First-principles data

tetragonal Ag2InGaTe4 (I-4)
functional: PBEsol
volume: 31.4 Å³/atom

hexagonal RhCo (P-6m2), (11-20) surface plane, 8.0 Å film
functional: PBE
net magnetic moment: 1.35 μB/atom

trigonal Li2HfF6 (lithium hexafluorohafnate) (P-31m), (11-20) surface plane, 5.0 Å film
functional: PBE
ionization energy: 8.54 eV

TiTaSi4 (P21/m)
functional: MS2
calculated band gap: 0.00 eV